First-principles data

At the LDA level, TaWN2 [P-3m1] (on the lattice of TaNbN2) shows a density of states within about 0.4 eV of the Fermi energy of 0.384 states/eV per atom. According to r²SCAN, Nb<sub>4</sub>Pb<sub>4</sub>BiSb<sub>3</sub> [I4mm] has a density of states within about 0.4 eV of the Fermi energy of 0.381 states/eV per atom. At the r²SCAN level, PtNiAl2 [Pm-3m] shows a density of states within about 0.4 eV of the Fermi energy of 0.404 states/eV per atom. According to PBEsol, MoRu12 [Im-3] (+1.5% biaxial strain in the (001) plane) has a density of states within about 0.4 eV of the Fermi energy of 1.131 states/eV per atom, a strain energy per atom of 9.796 meV per atom and a half-trace of the in-plane stress tensor (compression negative) of 7.739 GPa. According to PBEsol, CuV4AlTe8 [P-42m] has a density of states within about 0.4 eV of the Fermi energy of 0.609 states/eV per atom, a spin polarisation in the vicinity of the Fermi level of 96.58 % and a largest atomic spin magnetic moment of 2.003 Bohr magnetons. At the PBEsol level, TaNiPt [C2/m] (pressure: 3 GPa) shows a density of states within about 0.4 eV of the Fermi energy of 0.508 states/eV per atom. At the r²SCAN level, In2GaAs3 [C2/m] (-2% biaxial strain in the (001) plane) shows a density of states within about 0.4 eV of the Fermi energy of 0.296 states/eV per atom, a strain energy per atom of 9.012 meV per atom and a half-trace of the in-plane stress tensor (compression negative) of -3.077 GPa. According to PBEsol, Nb<sub>4</sub>Co<sub>3</sub>Ni<sub>3</sub>Ga<sub>2</sub> [Pm] has a density of states within about 0.4 eV of the Fermi energy of 1.148 states/eV per atom. At the r2SCAN+rVV10 level, Sc<sub>6</sub>TeSe<sub>4</sub> [C2/m] (fixed Sc<sub>6</sub>TeS<sub>4</sub> cell) shows a density of states within about 0.4 eV of the Fermi energy of 0.549 states/eV per atom. According to MS1, Mg<sub>3</sub>CdHf<sub>4</sub>Au<sub>6</sub> [Pm] (remark: doubtful: the average over energy may be far from the value at the Fermi level itself, and can even change the other way) has a density of states within about 0.4 eV of the Fermi energy of 0.587 states/eV per atom. According to PBEsol, BaSb<sub>5</sub>O<sub>8</sub> [P4/m] has a density of states within about 0.4 eV of the Fermi energy of 0.172 states/eV per atom. According to LDA, ScICl [P1] (+0.75% biaxial strain in the (001) plane) (remark: doubtful: the average over energy may be far from the value at the Fermi level itself, and can even change the other way) has a density of states within about 0.4 eV of the Fermi energy of 0.721 states/eV per atom. At the LAK level, WMnFeGa [P4<sub>2</sub>22] shows a density of states within about 0.4 eV of the Fermi energy of 0.301 states/eV per atom. At the HSE06 level, Rh<sub>3</sub>Ni<sub>3</sub>Ru<sub>2</sub>Al<sub>8</sub> [P4/mmm] ((001) plane strained biaxially by -0.5%) shows a density of states within about 0.4 eV of the Fermi energy of 0.236 states/eV per atom, a strain energy per atom of 0.677 meV per atom and a half-trace of the in-plane stress tensor (compression negative) of -1.838 GPa. According to LDA, TaMo<sub>2</sub>PtSe<sub>8</sub> [P2/m] has a density of states within about 0.4 eV of the Fermi energy of 0.616 states/eV per atom. According to OFR2, Ag<sub>2</sub>CuAu<sub>9</sub> [C2/m] ((100) plane strained biaxially by +1.5%) has a density of states within about 0.4 eV of the Fermi energy of 0.268 states/eV per atom. At the TM level, ZrTa<sub>2</sub>Fe<sub>3</sub> [P4/mmm] (ferromagnetic configuration) shows a density of states within about 0.4 eV of the Fermi energy of 0.726 states/eV per atom, a spin polarisation in the vicinity of the Fermi level of 56.60 % and a largest atomic spin magnetic moment of 0.994 Bohr magnetons. At the WC level, AuCu3-type PuAl<sub>3</sub> ((001) plane strained biaxially by +4.5%) shows a density of states within about 0.4 eV of the Fermi energy of 1.137 states/eV per atom and a largest atomic spin magnetic moment of 4.987 Bohr magnetons. At the r²SCAN level, UAsSb [P4/nmm] shows a density of states within about 0.4 eV of the Fermi energy of 0.838 states/eV per atom and a largest atomic spin magnetic moment of 2.016 Bohr magnetons. At the PBEsol level, Y<sub>7</sub>Ir<sub>2</sub>Te<sub>2</sub> [Imm2] ((010) plane strained biaxially by +1%) shows a density of states within about 0.4 eV of the Fermi energy of 0.817 states/eV per atom, a strain energy per atom of 1.691 meV per atom and a half-trace of the in-plane stress tensor (compression negative) of 1.125 GPa. According to MS-PBEl, Ag2Te2O7 [Imma] (remark: doubtful: the average over energy may be far from the value at the Fermi level itself, and can even change the other way) has a density of states within about 0.4 eV of the Fermi energy of 0.320 states/eV per atom. According to mBEEF, MoTaS<sub>4</sub> [Pmmn] has a density of states within about 0.4 eV of the Fermi energy of 0.435 states/eV per atom. According to PBEsol, IrPd2NiSi4 [Pm] has a density of states within about 0.4 eV of the Fermi energy of 0.247 states/eV per atom. At the r2SCAN+rVV10 level, Ti<sub>8</sub>Fe<sub>6</sub>IrPt [I4/mmm] ((110) plane strained biaxially by -1%) shows a density of states within about 0.4 eV of the Fermi energy of 0.725 states/eV per atom. At the HISS level, LaCu<sub>2</sub>O<sub>4</sub> [I4<sub>1</sub>/a] shows a density of states within about 0.4 eV of the Fermi energy of 0.112 states/eV per atom, a spin polarisation in the vicinity of the Fermi level of 100 % and a largest atomic spin magnetic moment of 0.530 Bohr magnetons. According to LDA, bcc Fe [Im-3m] (spiral magnetic structure, 120° turn angle) has a density of states within about 0.4 eV of the Fermi energy of 1.455 states/eV per atom, a largest atomic spin magnetic moment of 1.715 Bohr magnetons and an energy relative to the FM-initialized state of 101.2 meV per Fe atom. As measured, Fe (Im-3m) has an ordered moment of 2.2 μB (for Fe, polarized neutron diffraction). At the HSE06 level, InSb [Pmna] (-1.5% [001] uniaxial strain) shows a density of states within about 0.4 eV of the Fermi energy of 0.440 states/eV per atom and a uniaxial stress σ (positive in tension) of -0.946 GPa. At the r2SCAN+rVV10 level, CoNi<sub>3</sub>Au<sub>2</sub>Sn<sub>8</sub> [Pm] (fixed CoPd<sub>3</sub>Au<sub>2</sub>Sn<sub>8</sub> cell) shows a density of states within about 0.4 eV of the Fermi energy of 0.419 states/eV per atom. At the HSE06 level, NiWSe<sub>4</sub> [P2/c] (-1.5% [100] uniaxial strain) shows a density of states within about 0.4 eV of the Fermi energy of 0.477 states/eV per atom. According to PBEsol, Ni3Pd3AgBi [Amm2] (no spin) has a density of states within about 0.4 eV of the Fermi energy of 1.221 states/eV per atom and an energy with respect to the ferromagnetically initialized state of 2.08 meV per Ni atom. According to optPBE-vdW, Ti2FeCo9 [P4/mmm] has a density of states within about 0.4 eV of the Fermi energy of 1.336 states/eV per atom, a spin polarisation in the vicinity of the Fermi level of -7.06 % and a largest atomic spin magnetic moment of 2.340 Bohr magnetons. According to PBEsol, InNbBr5 [Imma] has a density of states within about 0.4 eV of the Fermi energy of 0.825 states/eV per atom.